First-principles data

an isolated pair of neutral Cl and I atoms, lowest electronic state found, spin-unrestricted; scalar-relativistic r2SCAN; N↑ − N↓ at 1.3 Å separation 0.00; N↑ − N↓ at 1.4 Å separation 0.00; N↑ − N↓ at 1.5 Å separation 0.00; N↑ − N↓ at 1.6 Å separation 0.00; N↑ − N↓ at 1.8 Å separation 0.00; N↑ − N↓ at 2 Å separation 0.00
amorphous InGaZnO4 of low density (4.75 g/cm³), O atom (bonded to 1 In and 2 Ga; 2.57 Å from the defect) at an O vacancy (charge +2; the missing O was bonded to 3 In; nearest metals In at 2.3 Å, In at 2.5 Å, In at 2.7 Å, Ga at 3.2 Å and Ga at 3.6 Å); LAK on r2SCAN geometries (remark: such values missed their lab check; a learned potential made the glass); ¹⁷O NMR quadrupolar coupling parameter C_Q 5.17 MHz
amorphous TiO2 with 4.1 OH/nm², reaction O-H* + Ti(NMe2)4 → O-Ti(NMe2)3* + HNMe2 (Ti(NMe2)4 = tetrakis(dimethylamido)titanium), 1.46 nm² periodic slab model; HSE06-D3(BJ)//r2SCAN+rVV10 (remark: not checked against measurements; one patch of a glass that a learned potential made); reaction energy with the products still adsorbed, referenced to the separated reactants -2.61 eV; reaction energy including product desorption, relative to the separated reactants -2.02 eV; energy cost of desorbing the volatile by-product 0.58 eV
α-Al2O3(0001), hydroxylated, 15.3 bridging OH groups/nm², reaction O-AlMe2* + O3 → O-AlMe(CH2-OOOH)* (oxidant's insertion; following O-H* + AlMe3 → O-AlMe2* + CH4; the grafted Al is bonded to one O and one OH of the surface), 1.37 nm² simulation cell; r2SCAN+rVV10 (remark: not checked against measurements; a higher saddle may lie on the way; one determinant describes ozone poorly); energy of the transition state above the separated reactants -0.07 eV